- W2Ag2CuAl3 (P4mm), neutral Cu-on-W antisite (next to 4 Ag and 8 Al), 32-atom cell: r2SCAN+SOC density of states N(E) averaged over approximately EF ± 0.4 eV 0.512 states/eV per atom
- B2 nickel monoaluminide (Pm-3m, No. 221), Mn_{Ni} defect, 1 in every 16 substituted: MS1 density of states N(E) averaged over approximately EF ± 0.4 eV 0.473 states/eV per atom
- V2TaHfGe2 (P4mm, No. 99), Ti_{Hf} defect, 1 in every 4 substituted: HSE density of states N(E) averaged over approximately EF ± 0.4 eV 0.305 states/eV per atom
- Cd4Pt2Sr (P42/mnm, No. 136), Ni_{Pt} defect, 1 in every 8 substituted: HSE density of states N(E) averaged over approximately EF ± 0.4 eV 0.319 states/eV per atom